Computed values

1. Ge (space group #227), in tension along [210], other stresses relaxed: r2SCAN transverse strain (along [001], at 15% tensile strain) -5.0 %, transverse strain (along [001], at 17.5% tensile strain) -6.3 %, transverse strain (along [001], at 20% tensile strain) -8.2 %, transverse strain (along [001], at 22.5% tensile strain) -10.4 %, transverse strain (along [001], at 25% tensile strain) -13.1 %, transverse strain (along [001], at 27.5% tensile strain) -15.2 %